Simulation summary

1. NbCoCuIn in F-43m, (110) surface, 6.5 Å film: r2SCAN surface energy γ 1.83 J/m2
2. (11-20)-oriented RhTiGe surface in #194, 8.6-Å-thick slab: PET-OMAD-S (machine-learned potential) surface energy γ 1.82 J/m2
3. (001)-oriented NbZr$_2$CN$_2$ surface in #139, 13.7-Å-thick slab: LDA (remark: doubtful: it includes the strain energy of another functional's geometry) surface energy γ 1.49 J/m2
4. (001)-oriented CaLiSb surface in #62, 8.2-Å-thick slab: PBEsol surface energy γ 0.79 J/m2
5. (100)-oriented Au$_3$Zr surface in #59, 9.6-Å-thick slab: MACE-MPA-0 (machine-learned potential) surface energy γ 1.11 J/m2
6. (001)-oriented ReSrF$_6$ surface in #225, 13.0-Å-thick slab: SevenNet-0+D3(BJ) (machine-learned potential) surface energy γ 0.34 J/m2
7. CoPTe in Pca21, (010) surface, 17.4 Å film: r2SCAN surface energy γ 0.61 J/m2
8. Ti5CN4 in I4/mmm, (001) surface, 10.6 Å film: rMS-RPBEl (remark: doubtful: it includes the strain energy of another functional's geometry) surface energy γ 1.33 J/m2
9. (100)-oriented GaCo$_2$Y$_2$ surface in #65, 5.6-Å-thick slab: MACE-MPA-0 (machine-learned potential) surface energy γ 1.39 J/m2
10. Au5Ag2Al in Pbam, (100) surface, 8.4 Å film: PBEsol surface energy γ 1.15 J/m2
11. (010)-oriented Sc$_6$GeSe$_2$S$_3$ surface in #12, 11.2-Å-thick slab: HSEsol (remark: doubtful: it includes the strain energy of another functional's geometry) surface energy γ 1.00 J/m2
12. (110)-oriented Al$_2$MnCr surface in #99, 4.1-Å-thick slab: r2SCAN (remark: doubtful) surface energy γ 1.19 J/m2